{"compound": "Li2ThBr6", "space_group": "P-31m", "method": "MACE-MPA-0+D3(BJ) (machine-learned potential)", "elastic modulus C44 [GPa]": 4.10, "Poisson's ratio (Hill)": 0.276}
{"compound": "VMoP2", "space_group": "P-3m1", "method": "MACE-MPA-0 (machine-learned potential)", "elastic modulus C44 [GPa]": 227.4, "Poisson's ratio (Hill)": 0.224, "aggregate compressional wave velocity V_P [km s⁻¹]": 8.297, "shear sound speed (polycrystalline) [km s⁻¹]": 4.949, "elastic Debye temperature θ_D [K]": 681.6}
{"compound": "ZrTi2Mo", "space_group": "P4/mmm, #123", "method": "PET-OMat-S (machine-learned potential)", "remark": "doubtful: the cell is unstable against strain in DFT", "elastic modulus C44 [GPa]": 1.50, "Poisson's ratio (Hill)": 0.450}
{"compound": "YRuIrSi2", "space_group": "I-4m2", "method": "PET-OMat-S (machine-learned potential)", "elastic modulus C44 [GPa]": 86.36, "Poisson's ratio (Hill)": 0.259, "aggregate compressional wave velocity V_P [km s⁻¹]": 5.747, "shear sound speed (polycrystalline) [km s⁻¹]": 3.278, "elastic Debye temperature θ_D [K]": 424.7}
{"compound": "In4AlAs5", "space_group": "R3m", "method": "PBEsol", "elastic modulus C44 [GPa]": 24.91, "Poisson's ratio (Hill)": 0.291, "empirically predicted hardness H_V [GPa]": 4.266, "aggregate compressional wave velocity V_P [km s⁻¹]": 4.260, "shear sound speed (polycrystalline) [km s⁻¹]": 2.313, "elastic Debye temperature θ_D [K]": 255.9}
{"compound": "Pb2AlNbO6", "space_group": "Fm-3m, #225", "method": "PBEsol", "elastic modulus C44 [GPa]": 107.5, "Poisson's ratio (Hill)": 0.281, "aggregate compressional wave velocity V_P [km s⁻¹]": 5.969, "shear sound speed (polycrystalline) [km s⁻¹]": 3.297, "elastic Debye temperature θ_D [K]": 478.1}
{"compound": "Zn3CoN", "space_group": "P4/mmm, #123", "method": "SevenNet-0 (machine-learned potential)", "elastic modulus C44 [GPa]": 15.83, "Poisson's ratio (Hill)": 0.419, "aggregate compressional wave velocity V_P [km s⁻¹]": 4.535, "shear sound speed (polycrystalline) [km s⁻¹]": 1.695, "elastic Debye temperature θ_D [K]": 247.8}
{"compound": "SrRhGe3", "space_group": "I4mm, #107", "method": "PET-OMat-S (machine-learned potential)", "elastic modulus C44 [GPa]": 32.27, "Poisson's ratio (Hill)": 0.342, "aggregate compressional wave velocity V_P [km s⁻¹]": 4.170, "shear sound speed (polycrystalline) [km s⁻¹]": 2.043, "elastic Debye temperature θ_D [K]": 249.0}